Simulation summary

Task: estimate the rev-vdW-DF2 result for an ordered monolayer of the alcohol C8H18O (R-OH → RO* + H*, R = octyl, H* on a surface anion) on bare β-Ga2O3(010) (4.37 molecules per nm², 3 per cell) (remark: this kind of calculation missed its lab check; such tilts were far too large).
Answer: average angle between the molecular tails and the surface normal 38 °

Task: estimate the rev-vdW-DF2 result for an ordered monolayer of the carboxylic acid C13H10O2 (R-COOH → RCOO* + ½ H2, R = biphenyl-4-yl) on adsorbate-free Ir(111) surface (molecular coverage 3.93 nm⁻², 2 per periodic cell) (remark: this kind of calculation missed its lab check; such tilts were far too large).
Answer: average angle between the molecular tails and the surface normal 10.5 °

Q: What does rev-vdW-DF2 give for an ordered monolayer of the carboxylic acid C9H18O2 (R-COOH → RCOO* + ½ H2, R = octyl) on adsorbate-free Re(0001) surface (molecular coverage 4.36 nm⁻², 2 per periodic cell) (remark: this kind of calculation missed its lab check; such tilts were far too large)?
A: The average angle between the molecular tails and the surface normal is 41.5 °.

Q: What does rev-vdW-DF2 give for an ordered monolayer of the phosphonic acid C18H39O3P (R-PO(OH)2 → RPO3* + H2, R = octadecyl) on adsorbate-free Au(111) surface (molecular coverage 3.92 nm⁻², 2 per periodic cell) (remark: this kind of calculation missed its lab check; such tilts were far too large; without the herringbone reconstruction)?
A: The average angle between the molecular tails and the surface normal is 44.5 °.

Q: What does rev-vdW-DF2 give for an ordered monolayer of the phosphonic acid C6H2F5O3P (R-PO(OH)2 → RPO3H* + ½ H2, R = pentafluorophenyl) on bare NiAl(110) (4.33 molecules per nm², 2 per cell) (remark: this kind of calculation missed its lab check; such tilts were far too large)?
A: The average angle between the molecular tails and the surface normal is 22.5 °.